DFT results

According to DFT-r2SCAN, Ag at the Σ7 (321)[-111] symmetric tilt grain boundary in fcc Ir (substituting on the most open Ir site, one solute atom per 0.83 nm²) (remark: this method missed its lab check) has a segregation energy from substitutional solution in bulk iridium (negative when the solute is bound) of -0.29 eV.